* NbC (niobium monocarbide) (Fm-3m), one O atom captured by the C monovacancy: RPBE on rescaled r²SCAN geometries (remark: not checked against measurements) log10 of the vacancy concentration per host atom required to trap 50% of the O at 100 °C -55.3, log10 of the vacancy concentration per host atom required to trap 50% of the O at 400 °C -30.2, log10 of the vacancy concentration per host atom required to trap 50% of the O at 800 °C -18.5